Computed values

Within r²SCAN, SrIn₂GeSi (No. 156) is found to have a d_NN(In–Si) of 2.69 Å, a d_NN(In–Ge) of 2.72 Å and a d_NN(Sr–Ge) of 3.22 Å. Within r²SCAN+U, NaBi2FeO6 (R3) is found to have a d_NN(Fe–O) of 2.00 Å, a d_NN(Bi–O) of 2.09 Å and a d_NN(Na–O) of 2.29 Å. Within r²SCAN, RhAu₈ (No. 139) is found to have a nearest-neighbour Au–Au distance of 2.84 Å and a d_NN(Rh–Au) of 2.86 Å. YZrRu (No. 189) was studied in r²SCAN, where its d_NN(Zr–Ru) equals 2.65 Å and its d_NN(Y–Ru) equals 2.92 Å. Na2U2VS6 (C2/m) was studied in r²SCAN, where its d_NN(V–S) equals 2.54 Å, its d_NN(U–S) equals 2.70 Å and its d_NN(Na–S) equals 2.88 Å. CaCoSi₂ (No. 166) was studied in r²SCAN, where its d_NN(Co–Si) equals 2.31 Å and its d_NN(Ca–Si) equals 3.03 Å. Within r²SCAN+rVV10, C₁₈H₁₄N₄OS (No. 4) is found to have a d_NN(H–N) of 1.04 Å, a d_NN(C–H) of 1.08 Å, a d_NN(C–O) of 1.25 Å, a d_NN(C–N) of 1.31 Å, a nearest-neighbour C–C distance of 1.34 Å and a d_NN(C–S) of 1.73 Å. Within r²SCAN, Ti₁₂NiZn₃ (No. 123) is found to have a d_NN(Ti–Ni) of 2.75 Å, a nearest-neighbour Ti–Ti distance of 2.75 Å and a d_NN(Ti–Zn) of 2.83 Å. AgCuTiSe₃ (No. 11) was studied in r²SCAN, where its d_NN(Cu–Se) equals 2.34 Å, its d_NN(Ti–Se) equals 2.51 Å and its d_NN(Ag–Se) equals 2.76 Å. Within r²SCAN+U, CaVF₄ (No. 15) is found to have a d_NN(V–F) of 2.00 Å and a d_NN(Ca–F) of 2.24 Å. Within r²SCAN, Sr3AuIn3 (C2/m) is found to have a d_NN(Au–In) of 2.85 Å, a nearest-neighbour In–In distance of 3.08 Å, a d_NN(Sr–Au) of 3.27 Å and a d_NN(Sr–In) of 3.45 Å. HfNiSi (No. 186) was studied in r²SCAN, where its d_NN(Ni–Si) equals 2.38 Å and its d_NN(Hf–Ni) equals 2.57 Å. Y₄O₄Te₃ (No. 38) was studied in r²SCAN, where its d_NN(Y–O) equals 2.20 Å and its nearest-neighbour Te–Te distance equals 2.79 Å. YbHfO₃ (No. 62) was studied in r²SCAN, where its d_NN(Hf–O) equals 2.09 Å and its d_NN(Yb–O) equals 2.32 Å. Within r²SCAN, K₂NaPbF₆ (No. 14) is found to have a d_NN(Pb–F) of 2.24 Å, a d_NN(Na–F) of 2.27 Å and a d_NN(K–F) of 2.65 Å. SrBiIn2O6 (R3) was studied in r²SCAN, where its d_NN(In–O) equals 2.13 Å, its d_NN(Bi–O) equals 2.24 Å and its d_NN(Sr–O) equals 2.45 Å.